Computed values

When Li₂BaZn₂Si₂ in R-3m is calculated with r2SCAN meta-GGA, the nearest neighbours (Zn–Si) is 2.47 Å, the nearest neighbours (Li–Zn) is 2.71 Å and the nearest neighbours (Ba–Si) is 3.45 Å.
We ran r2SCAN+rVV10 on Sr2MnSnSe5 in Cmc21 and found that its nearest neighbours (Mn–Se) is 2.44 Å, its nearest neighbours (Sn–Se) is 2.64 Å and its nearest neighbours (Sr–Se) is 3.03 Å.